Simulation summary

Cu2TeSe6 (P-31m), on the lattice of Pd2TeSe6 by DFT-PBEsol => mean NN distance 2.575 Å, average of the 6 shortest interatomic distances from the Cu site 2.542 Å
V2CO (P63/mmc), applied [0001]–[1-100] shear of +1.2% by DFT (r2SCAN) => mean NN distance 2.036 Å, minimum first-shell distance around V 1.987 Å, longest V bond length in the first coordination shell 2.226 Å